Computed values

| crystal | symmetry | method | MLIP-relaxed volume (no DFT relaxation) [Å3/atom] | energy of formation ΔE$_{f}$ from a machine-learned interatomic potential at the geometry optimized with that potential rather than DFT [eV/atom] | machine-learned force field energy above the hull of competing phases (MLFF-optimised geometry, not optimised by DFT) [meV per atom] |
|---|---|---|---|---|---|
| RuBe2H6 | Fm-3m | a learned potential, on a structure that the potential relaxed and DFT didn't | 5.98 | 0.145 | 288 |
| Ba$_{3}$BiO | No. 194 | a learned potential, on a structure that the potential relaxed and DFT didn't | 31.16 | -1.672 | 78 |
| Al$_{4}$GaNb | No. 129 | a learned potential, on a structure that the potential relaxed and DFT didn't | 16.13 | -0.248 | 55 |
| Ca3Ni8Ag | R-3m | a learned potential, on a structure that the potential relaxed and DFT didn't | 15.17 | -0.107 | 21 |